When MoTiSe4 [P-6m2, no. 187] (+1.5% strain applied along the [0001] axis) is calculated with PBE+D3(BJ), the unit cell dimension a is 3.352 Å, the unit-cell parameter c is 12.69 Å, the crystal density is 6.183 g/cm³, the mean NN distance is 2.540 Å, the min. Mo–1NN distance is 2.542 Å and the d_max from Mo to its first coordination shell is 2.542 Å.